[r2SCAN] a-InGaZnO (In:Ga:Zn = 4:2:3), O atom (bonded to 2 In and 1 Ga; 2.78 Å from the defect) at an O vacancy holding one H (charge +1; as H on metal; the missing O was bonded to 3 In; nearest metals In at 2.0 Å, In at 2.2 Å, In at 2.2 Å, Ga at 3.0 Å and Zn at 3.1 Å) (remark: such values missed their lab check; a learned potential made the glass): oxygen-17 quadrupolar coupling C_Q = 6.02 MHz, asymmetry parameter η of the electric field gradient tensor = 0.52
[HSE06] near-interface O vacancy in the nitrided SiO2/4H-SiC system on the polar (0001) and (000-1) faces, 4.3 Å into the amorphous SiO2 from interface 2, the C face, (000-1), of 4H-SiC against nitrided SiO2, at a site bonded to 2 Si (remark: one site in one model): total spin magnetization in charge state +1 = 1 Bohr magnetons, nearest Si–Si spacing across the vacancy for q = +1 = 4.42 Å, highest Hirshfeld atomic spin density, on Si, q = +1 = 0.68 Bohr magnetons
[r²SCAN ΔSCF] a-InGaZnO (In:Ga:Zn = 3:1:1), In atom (neighbours O at 2.09, 2.15, 2.17, 2.20 and 2.30 Å; nearest metal In at 3.20 Å), defect-free, quenched sample 3 (remark: not checked against measurements; a learned potential made the glass): In 3d core-level shift (CLS) from the mean In binding energy in the pristine film = 0.43 eV
[HSE06-D3(BJ)//r²SCAN+rVV10] Si(001)-(2×1) with all other surface sites capped by H, reaction SiH3Cl(g) → SiH3* + Cl* (dissociative adsorption) at the two atoms of one dimer (bare Si and bare Si), 2.36 nm² cell (remark: r2SCAN+rVV10 missed its lab check on barriers): activation energy from the adsorbed state = 0.19 eV, apparent barrier referenced to separated reactants = -0.42 eV, reverse reaction barrier = 2.19 eV, ΔE‡_overall, largest rise from any state to a subsequent one = 0.19 eV
[r²SCAN+rVV10] otherwise clean Si(001)-2×1, with one Ge atom just under the site, reaction SiH2* → SiH* + H* (decomposition of an adsorbed fragment; the group's H moves to a surface Si atom that is two bonds from its site) bridging the two atoms of one dimer (Si and Si), 2.36 nm² cell: ZPE contribution to the activation energy = -0.10 eV
[r2SCAN] aluminium (Al) (space group Fm-3m), free-standing (110) nanofilm (thickness 1.83 nm), 13 atomic layers, 300 K, current along [001] (remark: not checked against measurements): ballistic-limit G/W (chemical potential shift Δμ = -0.2 eV) = 26.5 G₀/nm, ballistic-limit G/W (chemical potential shift Δμ = -0.1 eV) = 27.6 G₀/nm, ballistic-limit G/W (chemical potential shift Δμ = +0.1 eV) = 29.5 G₀/nm, ballistic-limit G/W (chemical potential shift Δμ = +0.2 eV) = 29.6 G₀/nm
[PBEsol at r²SCAN's lattice] monoclinic gallia, Ge-H pair (Ge_Ga–H_i), charge 0, at a 4-fold site of Ga, C1 symmetry, local vibrational mode: the 2nd highest of 3, mainly a stretch of Ga-H: harmonic wavenumber ν̃ = 1281 cm⁻¹
[r2SCAN] Sc-doped tetragonal (P42/nmc) HfO2 with Sc on 6.25% of cation sites and compensating vacancies on 1.56% of O sites, clamped to the polar phase's (001) plane at 0% biaxial strain, in its own lowest orientation, one quasi-random Hf30Sc2O63 cell (remark: not checked against measurements; the tetragonal cell is distorted, and is tetragonal only on average): average high-frequency dielectric constant ε_∞ = 4.65